- Y6NiZn2 (space group Immm, orthorhombic), (100) surface plane: PET-MAD, on a structure that it relaxed and DFT didn't adsorption energy of H by a learned potential, which relaxed the structure -1.11 eV, adsorption energy of CH3 by a learned potential, which relaxed the structure -0.43 eV, adsorption energy of H less that of CH3 by a learned potential, which relaxed the structure -0.68 eV